Formula & Space group & System & Functional & Result \\
\hline
In3AlSbAs3 & R3m & - & DFT (PBEsol) & Hill shear modulus 26.97 GPa; Young's modulus E in the Hill approximation 69.54 GPa; C11 96.59 GPa; C12 37.19 GPa; C13 31.06 GPa; C33 102.8 GPa \\
orthorhombic Mn$_{3}$Fe$_{2}$RuNi$_{3}$Ga$_{3}$ & No. 44 & - & PET-OMat-S (machine-learned potential) & Hill shear modulus 77.57 GPa; Young's modulus E in the Hill approximation 204.1 GPa; frequency of the highest optical mode at Γ in the computed cell 282.1 cm⁻¹; mixing energy relative to MnRuNiGa and MnFeNiGa in the F$\bar{4}$3m structure -4.903 meV atom⁻¹; Hill-averaged Poisson ratio 0.315; polycrystalline longitudinal elastic wave velocity v$_{l}$ 5.779 km/s \\
rhombohedral B$_{5}$PAsSb$_{3}$ & No. 160 & - & SevenNet-0 (machine-learned potential) & C44 42.16 GPa; Hill-averaged Poisson ratio 0.335; empirical Vickers hardness estimate 7.085 GPa; polycrystalline longitudinal elastic wave velocity v$_{l}$ 5.941 km/s; aggregate shear-wave velocity V$_{S}$ 2.959 km/s; Debye temperature (elastic) 390.1 K \\
tetragonal Ca$_{4}$AsTe$_{2}$Cl & No. 139 & with the lattice vectors of Ca$_{4}$SbTe$_{2}$Cl & r2SCAN50 & calculated minimum direct band gap 4.642 eV \\